{"compound": "orthorhombic N9 O1 Si5 Y3", "space_group": "Pbcm, No. 57", "system": "(010) face, Y-terminated, with 2 N (out of SiON₂) and 2 Y beneath, from the bulk band edges", "method": "HSE06 hybrid DFT", "electron affinity [eV]": 0.40}
{"compound": "tetragonal Pd2 S4 U1", "space_group": "I4₁/a, No. 88", "system": "(001) face, terminated by half a layer of Pd, with 2 S beneath, from the bulk band edges", "method": "HSE06 hybrid DFT", "electron affinity [eV]": 5.27}
{"compound": "cubic zinc telluride (ZnTe)", "space_group": "F-43m, No. 216", "system": "Sb_Te defect", "method": "r2SCAN+rVV10 with HSE06 band edges", "remark": "further charges may be stable", "transition level above valence band (0/-1) [eV]": 0.55, "transition level below conduction band (0/-1) [eV]": 1.77}
{"compound": "monoclinic N2 O1 Zr8", "space_group": "C2/m, No. 12", "system": "V_Zr⁰ defect, Zr-rich chemical potentials, position 4i, (x, y, z) = (0.17, 0, 0.73)", "method": "r2SCAN meta-GGA", "formation energy [eV]": 2.77}
{"compound": "tetragonal Cd1 N2 Si1", "space_group": "I-42d, No. 122", "system": "(110) face, N-terminated, with CdSi beneath", "method": "r2SCAN meta-GGA", "outer atoms move out from slab middle (N) [Å]": 0.04}
{"compound": "TiCuSi2", "space_group": "P4/nmm", "system": "(100) surface, ending in TiCuSi2 over TiCuSi2", "method": "r2SCAN meta-GGA", "surface energy [J/m2]": 2.15}
{"compound": "tetragonal C1 Co1 Lu1", "space_group": "P4₂/mmc, No. 131", "system": "(001) face, Lu-terminated, with CoC beneath and, on the other side, CoC-terminated, with Lu beneath", "method": "r2SCAN meta-GGA", "mean surface energy [J/m²]": 2.37, "mean tensile surface stress averaged over directions [N/m]": 0.5}
{"compound": "cubic Laves phase Au₂Bi", "method": "r2SCAN meta-GGA", "states at Fermi level with spin-orbit coupling [per eV per atom]": 0.25}
{"compound": "tetragonal Ba1 O5 Pt1 Sm2", "space_group": "P4/mbm, No. 127", "system": "(101) face, Sm-terminated, with 2 O beneath, from the bulk band edges", "method": "r2SCAN meta-GGA", "remark": "4f levels left out", "ionization energy [eV]": 4.19}
{"compound": "monoclinic C₆H₆O₄", "space_group": "P2₁/m, No. 11", "system": "(10-2) face, terminated by half a layer of H, with H (out of CH), C (out of C₂O), O (out of H₂O), O (out of C₂H₂O), C₂H₂ (out of C₂H₂O), 2 H (out of H₂O), CO (out of C₂O), C (out of CH), CO, half a layer of H and CO beneath, from the bulk band edges", "method": "r2SCAN+rVV10", "ionization energy [eV]": 7.05}
{"compound": "orthorhombic La3 Ni3 Zn1", "space_group": "Cmcm, No. 63", "system": "Ni_Zn + Zn_Ni antisite pair, charge: 0", "method": "r2SCAN meta-GGA", "energy to exchange two nearby atoms [eV]": 0.35}
{"compound": "cubic bismuth germanate (Bi₄Ge₃O₁₂)", "space_group": "I-43d, No. 220", "system": "F_O defect, at the defect's most favorable μ limit", "method": "r2SCAN with HSE06 band edges", "remark": "further charges may be stable", "formation energy with Fermi level in mid gap [eV]": 0.59}
{"compound": "orthorhombic Au1 Ca1 La1 Pd1", "space_group": "Amm2, No. 38", "system": "(100) face, terminated by half a layer of CaPd, with LaAu beneath", "method": "r2SCAN meta-GGA", "outer atoms move out from slab middle (Ca) [Å]": -0.11, "outer atoms move out from slab middle (Pd) [Å]": -0.30}
{"compound": "ScWO4", "space_group": "Cmmm", "system": "(111) surface, ending in 2 O over ScW, from the bulk band edges", "method": "HSE06 hybrid DFT", "electron affinity [eV]": 3.69}
{"compound": "monoclinic lithium orthoniobate (Li₃NbO₄)", "space_group": "P2/c, No. 13", "system": "C_O defect, Wyckoff position 4g (0.27, 0.39, 0.5)", "method": "HSE06 hybrid DFT", "remark": "further charges may be stable", "transition level above valence band (+4/-2) [eV]": 3.11, "transition level below conduction band (+4/-2) [eV]": 2.37}
{"compound": "monoclinic F7 Nb1 Sr1", "space_group": "P2₁/m, No. 11", "system": "V_F⁰ defect, Wyckoff position 2e at (0.17, 0.25, 0.95), F-rich limit", "method": "r2SCAN meta-GGA", "unrelaxed formation energy [eV]": 5.37, "change of net moment [μB]": 1}